DFT results

* CsBH2F2 [P-4m2, #115], Pmm2 configuration, 0% heteroatomic pairs: DFT-PBEsol relative energy E_rel (reference: Imm2 ordering) -70.63 meV/atom
* Cd3S2Te [Cm, #8], P1-ordered: DFT-PBEsol (remark: doubtful: it relaxed to a cell whose proportions differ from the given one's by over 8%) relative energy E_rel (reference: Imm2 ordering) 11.54 meV/atom
* Cd2RbCsSbAs [P1, #1]: DFT-HSE06 relative energy E_rel (reference: Imm2 ordering) 0.666 meV/atom
* Zr2SrBaO6 [Pmma, #51], Pmma configuration, 33% heteroatomic pairs: LAK (remark: doubtful: it includes the strain energy of another functional's geometry) relative energy E_rel (reference: Imm2 ordering) -1.511 meV/atom
* Mg2HgCd2S4Se [C2, #5], C2 configuration, 50% heteroatomic pairs: DFT-PBEsol relative energy E_rel (reference: Imm2 ordering) 4.268 meV/atom
* Ag2GeS3 [P1, #1]: SOGGA (remark: doubtful: it includes the strain energy of another functional's geometry) relative energy E_rel (reference: Imm2 ordering) 104.7 meV/atom
* BiMg2KRbSb [Aem2, #39]: DFT-HSE06 (remark: doubtful: it includes the strain energy of another functional's geometry) relative energy E_rel (reference: Imm2 ordering) -0.097 meV/atom
* Pb2SnSTe2 [C2/c, #15]: DFT-PBEsol (remark: doubtful: it relaxed to a cell whose proportions differ from the given one's by over 8%) relative energy E_rel (reference: Imm2 ordering) 0.997 meV/atom
* LiGe2P3 [Cm, #8]: DFT-HSE06 (remark: doubtful: it includes the strain energy of another functional's geometry) relative energy E_rel (reference: Imm2 ordering) 76.84 meV/atom
* Zn2Cd2MgO5 [P1, #1], P1-ordered: DFT-PBEsol relative energy E_rel (reference: Imm2 ordering) 3.502 meV/atom
* W2SSe3 [P3m1, #156]: r2SCAN-L (remark: doubtful: it includes the strain energy of another functional's geometry) relative energy E_rel (reference: Imm2 ordering) 4.603 meV/atom
* Ga5N2P2As [F222, #22]: PET-OMat-S+D3(BJ) (machine-learned potential) relative energy E_rel (reference: Imm2 ordering) -2.682 meV/atom
* Na3BrI2 [Cm, #8], P1-ordered: DFT-HSE06 (remark: doubtful: it includes the strain energy of another functional's geometry) relative energy E_rel (reference: Imm2 ordering) 1.951 meV/atom
* Cu2SiSe3 [Cc, #9]: DFT-HSE06 (remark: doubtful: it includes the strain energy of another functional's geometry) relative energy E_rel (reference: Imm2 ordering) -12.24 meV/atom
* Al5N3PAs [C2221, #20]: DFT-HSE06 relative energy E_rel (reference: Imm2 ordering) -0.537 meV/atom
* W2Nb2CN2 [P1, #1]: DFT (LDA) (remark: doubtful: it includes the strain energy of another functional's geometry) relative energy E_rel (reference: Imm2 ordering) -14.78 meV/atom